Computed values

Compound & Symmetry & System & Theory & Remark & Result \\
\hline
CH2-bridged OSG (SiCOH) with CH2 at 25% of the bridging sites (modeled as Si32C16O48H32) & - & reaction Si-O + NH3 → Si-NH2 + H-O of one molecule with one Si-O bond, for one representative 1.64 Å Si–O bond, attacked Si coordinated by 2 O and 2 C, leaving O by 2 Si, Si–O–Si angle 131° & r²SCAN+rVV10 & not checked against measurements; the glass is a bond-switching model & pre-reactive complex energy relative to the separated reactants (free molecule and empty glass) -0.27 eV \\
iridium monosilicide & #62 & antisite disorder, degree of long-range order η = 0.50, 1 for perfect order, 0 for a random alloy & DFT (PBEsol) & the lattice partly rebuilt itself on relaxing; a cell changed shape, which a film might not allow; not fully relaxed & minimum Ir–Ir nearest-neighbor distance 2.52 Å; shortest Ir–Si distance 2.24 Å; minimum Si–Si nearest-neighbor distance 2.30 Å \\
amorphous In-Ga-Zn-O (In:Ga:Zn = 10:1:1) & - & O atom (bonded to 3 In; 2.93 Å from the defect) at an O vacancy holding one H (charge +1; as H on metal; the missing O was bonded to 3 In and 1 Zn; nearest metals In at 2.1 Å, In at 2.2 Å, Zn at 2.4 Å, In at 2.8 Å and In at 3.4 Å) & LAK on r²SCAN geometries & such values missed their lab check; a learned potential made the glass & nuclear quadrupole coupling constant C_Q of ¹⁷O 4.99 MHz \\
monoclinic zirconium dioxide & #14 & carbon in an interstitial position, charge -1, spin 1/2, about C1 symmetry, nucleus: Zr with 7 O at 2.13 to 2.33 Å and 1 C at 2.19 Å, 2.19 Å from the atom with the most spin & PBEsol on HSE06 geometries & this charge is never the stable one; the isotropic part lacks core polarization & b(⁹¹Zr) (axial hf coupling, A∥ = a + 2b) -3.71 MHz \\
amorphous In-Ga-Zn-O (In:Ga:Zn = 3:1:1) & - & O atom (bonded to 3 In and 1 Zn; 3.62 Å from the defect) at an O vacancy holding two H (charge +2; as one H on metal and a hydroxyl; the missing O was bonded to 2 In and 2 Zn; nearest metals In at 2.0 Å, Zn at 2.2 Å, In at 2.4 Å, Zn at 2.7 Å and Zn at 3.1 Å) & LAK on r²SCAN geometries & such values missed their lab check; a learned potential made the glass & nuclear quadrupole coupling constant C_Q of ¹⁷O -1.86 MHz \\
amorphous In-Ga-Zn-O (In:Ga:Zn = 5:1:3) & - & Zn atom (bonded to 4 O at 1.95 to 2.03 Å), sample 1, generated by quenching, no defect introduced & r²SCAN with semicore states & such values missed their lab check; a learned potential made the glass; the sign means little, as η is near 1 & C_Q(⁶⁷Zn) 15.0 MHz \\
vapor-phase MoCl2(OH) splitting into neutral MoCl2 and OH fragments & - & - & B2GP-PLYP-D3(BJ)//ωB97X-D3(BJ) & not checked against measurements & BDE(0 K) 4.32 eV \\
gaseous CN⁺ & - & cation of: cyano radical & ωB97M-V//ωB97X-D3(BJ) & - & multiplicity of the electronic ground state 3 \\